ordered Ge0.375Si0.625 (Cm) (ε_[100] = +1.5%, uniaxial) was studied in DFT-r2SCAN, where its mean electron effective mass equals 0.27 electron masses.

ordered Hf0.2Zr0.8O2 (I4/m) (-1.5% biaxial strain parallel to (001)) was studied in DFT (LDA), where its mean electron effective mass equals 0.70 electron masses.

Within DFT-PBEsol, Ca2LaTaO6 (Pmm2) is found to have a mean electron effective mass of 0.59 electron masses.

Within PBEsol+D3(BJ), CsLiSnN2 (P-4m2) (-0.5% biaxial strain parallel to (001)) is found to have a mean electron effective mass of 0.22 electron masses.

Cu2GaAlO4 (P-3m1) was studied in DFT (LDA), where its mean electron effective mass equals 0.53 electron masses.

K2Sn2Se5 (C2/c) (under biaxial strain of +2% in the (010) plane, other dimensions fixed) was studied in DFT-PBEsol, where its mean electron effective mass equals 0.21 electron masses.

YSc6InN8 (C2/m) was studied in DFT-PBE, where its mean electron effective mass equals 0.28 electron masses.

Within DFT (LDA), In2GaAlO6 (P-6m2) is found to have a mean electron effective mass of 0.24 electron masses.

In experiments on GaN (F-43m), the electron mass is 0.15 m_e (zincblende, band edge). Within DFT-PBE, cubic GaN is found to have a mean electron effective mass of 0.16 electron masses.

As measured, unstrained TiO2 (anatase, I41/amd) has an electron mass of 1 m_e (single crystal). anatase TiO2 (I41/amd) (-1.5% biaxial strain parallel to (100)) was studied in GFN1-xTB (tight binding) (remark: doubtful), where its mean electron effective mass equals 1.05 electron masses.

Within revPBE, ScInGaN3 (P3m1) is found to have a mean electron effective mass of 0.15 electron masses.

Within DFT-PBE, BaSr2Ti3O9 (P-3m1) is found to have a mean electron effective mass of 0.58 electron masses.

CrTaO4 (Cmcm) was studied in DFT-PBE, where its mean electron effective mass equals 0.88 electron masses.

YSi2TaO8 (I-4m2) was studied in DFT-PBEsol, where its mean electron effective mass equals 1.87 electron masses.

PbHg5S6 (Pm) was studied in DFT-PBE, where its mean electron effective mass equals 0.22 electron masses.

BaGeZr2O6 (Pmm2) was studied in DFT-PBE, where its mean electron effective mass equals 1.01 electron masses.